Compound	Space group	Functional	Result
Si–Si in GaN	-	HSE06 momentum matrix elements and transition energies	radiative electron capture coefficient 1.14 10⁻¹³ cm³/s
HfCoGa5	P4/mmm	BEEF-vdW	mass per unit volume 8.46 g cm⁻³; total DOS at the Fermi energy 0.36 per eV per atom
Si: silicon with 2 C and 1 Ni added, and 1 Si removed, structure 9525a4	-	PBEsol	E − E_initial -0.83 eV
HfZrReCu	F-43m	r2SCAN+rVV10	formation enthalpy -0.26 eV/atom
Cs2Cu2Se4Ti	P42/mcm	r2SCAN meta-GGA	mass per unit volume 5.05 g cm⁻³; formation energy with respect to competing phases -54 meV atom⁻¹; cohesive energy of the solid 3.80 eV/atom
GaP with 35% GaAs, doped with 10^19.3 cm⁻³ Zn, grown at 1000 °C with anion share 0.45	-	HSE (33% exact exchange) with charged-cell correction	acceptor level E_A 0.0391 eV
MgMoO3(0 0 1) slab	P-1	r2SCAN meta-GGA	surface energy γ 1.13 J/m2
Si dimer terminated by F on the left atom and H on the right at a strain of +2%	-	r2SCAN ΔSCF with a full core hole	ΔBE(Si 2p, left atom) 0.99 eV; Si 2p chemical shift for the right-hand atom 0.12 eV